Computed values

cubic ruthenium [Fm-3m], Zr_Ru at the (111) intrinsic stacking fault; RPBE on rescaled r2SCAN geometries (VASP) (remark: not checked against measurements); segregation energy (on the site nearest the fault plane, negative if bound) 0.451 eV; segregation energy (on the lowest site near the fault, negative if bound) -0.080 eV
hexagonal silicon carbide [P63mc], Al_C substitutional defect at a (0001) double Shockley SF (DSSF) with (6,2) stacking, polytype 4H, Zhdanov numbers along the outward normal of the Si face, net charge -1; HSE06 on r2SCAN geometries (VASP) (remark: not checked against measurements; uncertain by about 0.01 eV from the potential step across the fault); segregation energy (on the site nearest the fault plane, negative if bound, from the bulk's cubic site, from the side of the polar fault on which the guest's energy is lower) 0.069 eV; segregation energy (on the lowest site near the fault, negative if bound, from the bulk's cubic site, from the side of the polar fault on which the guest's energy is lower) 0.019 eV